According to r2SCAN meta-GGA, GeTe (space group P213) (no spin) has a formation enthalpy of 0.02 eV atom⁻¹. Experimentally, GeTe (R3m) has a formation enthalpy of -7.8 kcal/mol, or -0.169 eV/atom (298 K).
According to r2SCAN+rVV10, trigonal GeSb₄Te₇ has a formation enthalpy of -0.12 eV atom⁻¹. Measurements on it find a formation enthalpy of -135.32 kJ/mol (layered tetradymite-like, 298 K, silver-saturated, extrapolated from 455-505 K, EMF of galvanic cells).